First-principles data

CaLaAl3O7 (space group P21)
functional: derived from HSE06, and from the study of self-trapping (r2SCAN, with the carrier's self-interaction removed), with any spin-orbit correction
calculated band gap, with any spin-orbit shift, less the depth of the self-trapped hole's level: 3.41 eV